Computed values

Ba2P2TeO9 (P-1, No. 2)
functional: r2SCAN+rVV10
E_form: -2.66 eV/atom

Hf4Al4C7 (P-3m1, No. 164)
functional: r2SCAN
volumetric mass density: 8.37 g/cm3
E_hull (compound itself excluded from the hull): 20 meV per atom
atomization energy per atom: 6.89 eV/atom
density of states at the Fermi energy: 0.13 per eV per atom

Lu2Co2Cl (P63/mmc, No. 194)
functional: PBEsol
magnetic moment per atom: 0.00 μB/atom

LaCo2Ga5 (Immm)
functional: r2SCAN
remark: the magnetic order is undecided
largest site-resolved magnetic moment: 0.32 μ_B
saturation magnetic polarisation Js: 0.00 T
magnitude of the spin polarisation of the Fermi-level density of states: 0.00 %
FM stabilisation energy against the most favourable competing order: -1 meV per magnetic atom

ZrNiSi2 (Cmcm)
functional: r2SCAN
K0: 169 GPa

Nb5C2 (C2/c, No. 15)
functional: r2SCAN
modulus of rigidity (G): 76 GPa
tensile modulus: 206 GPa

MgHgS2 (Pmn21)
functional: HSE06
computed lowest direct bandgap: 1.92 eV

half-Heusler LiMgP (F-43m), (311) surface
functional: r2SCAN
remark: perhaps lowered by a distortion
specific surface energy: 0.08 J/m²

RbCrF6 (R-3, No. 148)
functional: r2SCAN+U
computed lowest direct bandgap: 0.85 eV
bandgap calculated with spin–orbit coupling (SOC): 0.82 eV

GdFeAl4 (Pmma, No. 51)
functional: r2SCAN
volumetric mass density: 5.15 g/cm3
E_hull (compound itself excluded from the hull): 43 meV per atom
atomization energy per atom: 4.23 eV/atom
density of states at the Fermi energy: 0.46 per eV per atom

Fe2Co5Si (P4/mmm, No. 123)
functional: r2SCAN
largest site-resolved magnetic moment: 3.04 μ_B
saturation magnetic polarisation Js: 1.89 T
magnitude of the spin polarisation of the Fermi-level density of states: 58 %
FM stabilisation energy against the most favourable competing order: 138 meV per magnetic atom

NaBiO2 (C2/c, No. 15)
functional: HSE06
computed energy band gap: 1.97 eV

TaNb3Ni2 (Fmm2), (001) surface, no spin
functional: r2SCAN
specific surface energy: 2.61 J/m²

CaSnF6 (Fm-3m, No. 225)
functional: r2SCAN
E_form: -3.32 eV/atom

Mn2FeGa3 (Cmce, No. 64)
functional: PBEsol+DMFT at 600 K with a fixed double counting
relative DMFT spectral weight of the magnetic ions at the poorer gap edge (taken as 0 for no gap or a gap set by a wide band): 0.00 %

UMg3Ni8 (R3m, No. 160), (11-26) slab
functional: r2SCAN
specific surface energy: 1.83 J/m²

Na2HgGeSe4 (I-42m, No. 121)
functional: r2SCAN
average volume per atom: 24.7 Å3/atom

BaHgS2 (Pmc21, No. 26), (101) slab
functional: r2SCAN+rVV10
specific surface energy: 0.63 J/m²

Fe5Co2 (R-3m, No. 166)
functional: PBEsol+DMFT at 600 K with a fixed double counting
relative DMFT spectral weight of the magnetic ions at the poorer gap edge (taken as 0 for no gap or a gap set by a wide band): 0.00 %
average long-lived magnetic moment of the Fe atoms from DMFT: 2.07 μ_B

CaFe6Ga6 (Immm, No. 71)
functional: r2SCAN
volumetric mass density: 7.03 g/cm3
E_hull (compound itself excluded from the hull): 43 meV per atom
atomization energy per atom: 3.82 eV/atom
density of states at the Fermi energy: 0.54 per eV per atom

Sc3Ni6Ge2 (Im-3m, No. 229)
functional: r2SCAN
average volume per atom: 14.0 Å3/atom

ordered Hg0.5Cd0.5Se0.5S0.5 (Cc, No. 9)
functional: r2SCAN
magnetic moment per atom: 0.00 μB/atom

YSb3Te6 (P21/m, No. 11), (100) slab
functional: r2SCAN
specific surface energy: 0.15 J/m²

perovskite SrCrO3, (210) slab
functional: r2SCAN
work function: 4.01 eV